formula	space group	system	method	remark	log10 of the vacancies per host atom needed to trap half of the B (100 °C)	log10 of the vacancies per host atom needed to trap half of the B (400 °C)	log10 of the vacancies per host atom needed to trap half of the B (800 °C)
PtAl2	Fm-3m	B trapped at a vacancy of Pt	r2SCAN	not checked against measurements; the lowest interstitial has a host atom off its site, which may take a high barrier to reach; in the undisturbed crystal it would dissolve less, bind to vacancies much more strongly and perhaps move faster	-35.0	-19.3	-12.0